formula & space group & system & functional & remark & result \\
\hline
orthorhombic FeB4 & Pnnm & (010) in-plane biaxial strain of +3% & vdW-DF-C09 & - & DOS within ~0.2 eV of E_F 0.317 states/eV per atom \\
trigonal Ga4SeS3 & P3m1 & - & GW (G0W0 from PBEsol) & - & theoretical smallest direct gap 2.302 eV \\
tetragonal Mn6SnGeC2 & P4/mmm & - & LDA & doubtful: it includes the strain energy of another functional's geometry & formation energy -0.05 eV/atom \\
VP2 & C2/m & - & MS2 & doubtful & DOS within ~0.2 eV of E_F 0.113 states/eV per atom \\